Computed values

OsSb2O6 in P-1 by r2SCAN meta-GGA → theoretical density 7.74 g/cm^3, formation energy with respect to competing phases 25 meV per atom, atomisation energy per atom 4.69 eV atom⁻¹
CaMg15Si8 in Pm by r2SCAN meta-GGA → theoretical density 2.18 g/cm^3, formation energy with respect to competing phases 81 meV per atom, atomisation energy per atom 2.87 eV atom⁻¹, DOS at the Fermi level 0.09 per eV per atom